DFT results

compound & space group & case & functional & remark & defect pairing energy (negative when pairing is favourable) [eV] \\
\hline
Pt2Sn2SbS7 & #156 & dopants far apart & MACE-MPA-0+D3(BJ) (machine-learned potential) & - & 1.196 \\
ZnAl11W2Nb2 & #71 & intermediate defect pair & PET-OMAD-S (machine-learned potential) & - & 0.099 \\
Ga7Al7Sb2As12 & P1 & close pair & PET-OMat-S+D3(BJ) (machine-learned potential) & - & 0.116 \\
Be8SbTe7 & #42 & closely spaced impurity pair & SCAN & doubtful: it includes the strain energy of another functional's geometry & -0.165 \\
Ga7FeSe8 & P3m1 & close pair & PBE+D3(BJ) & - & -0.269 \\
BC15 & - & isolated sheet, intermediate defect pair & PBEsol & doubtful: the k-mesh, or the interpolation on it, may be too coarse & -0.003 \\
Si9C8As & #8 & intermediate defect pair & GFN1-xTB (tight binding) & - & -0.853 \\
Mg4Ge4SN7 & #1 & dopants far apart & r2SCAN & doubtful: the cell isn't fully relaxed & -0.522 \\
Y6O8Cl & P1 & close pair & CHGNet 0.3.0+D3(BJ) (machine-learned potential) & - & 1.734 \\
Sn6Al2Si13Ge21 & P1 & far pair & PBEsol & - & 0.243 \\
Mo4S2AsTe5 & #156 & dopants far apart & LDA & doubtful: it includes the strain energy of another functional's geometry & 0.330 \\
Zr4Nb2CN5 & P2/m & close pair & AM05 & doubtful: it includes the strain energy of another functional's geometry & 0.110 \\
YTh3P7Cl & Cm & far pair & r2SCAN+SOC & doubtful: it includes the strain energy of another functional's geometry & 1.370 \\
ordered Mg0.2Cd0.4Zn0.4Te0.1S0.9 & #160 & dopants far apart & vdW-DF-C09 & doubtful: it includes the strain energy of another functional's geometry & -0.463 \\
Hf9Si9C16P2 & #8 & intermediate defect pair & SevenNet-l3i5 (machine-learned potential) & - & 2.509 \\
Ga7HgAs8 & P-4m2 & far pair & PET-OMat-S (machine-learned potential) & - & 0.188 \\
Pb5AlS2Se2Te2 & #8 & dopants far apart & r2SCAN & doubtful & 0.226 \\
Ti2Cu2Na4S7Cl & #156 & dopants far apart & PBE & doubtful: it includes the strain energy of another functional's geometry & -1.679 \\
InZn7S8 & #156 & intermediate defect pair & PBEsol & - & -0.168 \\
Zn4Cd4SbSe5Te2 & #25 & dopants far apart & r2SCAN+D3(BJ) & doubtful: it includes the strain energy of another functional's geometry & -0.308 \\
Ca6Cu3Al19Sn2 & P2 & far pair & r2SCAN & doubtful: it includes the strain energy of another functional's geometry & 0.449 \\
GaSi5N8 & #6 & closely spaced impurity pair & PET-OMat-S (machine-learned potential) & - & 1.322 \\
ordered LiI0.875Br0.125 & #69 & closely spaced impurity pair & r2SCAN & doubtful: it includes the strain energy of another functional's geometry & -0.019 \\
Al8As2PN5 & #1 & closely spaced impurity pair & SCAN & doubtful: it includes the strain energy of another functional's geometry & -0.091 \\
Ge9Si11P & #8 & intermediate defect pair & PBEsol & doubtful & 0.025 \\
Si9C8N & #8 & intermediate defect pair & PET-MAD-S 1.6 (machine-learned potential) & - & 0.685 \\
B9GeAl2Sb12 & #8 & closely spaced impurity pair & MACE-MPA-0 (machine-learned potential) & - & -0.197 \\
WMoHO5 & #44 & dopants far apart & r2SCAN & doubtful: it includes the strain energy of another functional's geometry & 0.059 \\
Sc2Y2Si2O9F & #1 & intermediate defect pair & r2SCAN & doubtful: it includes the strain energy of another functional's geometry & 0.325 \\
Y4Sc2In2SN7 & Imm2 & far pair & PET-OMat-S (machine-learned potential) & - & 0.270 \\
Mg7Ge7C2N12 & #148 & dopants far apart & PBE & doubtful: it includes the strain energy of another functional's geometry & -0.105 \\
Os4Cs2O11N & #1 & dopants far apart & r2SCAN+SOC & doubtful: it includes the strain energy of another functional's geometry & 0.132 \\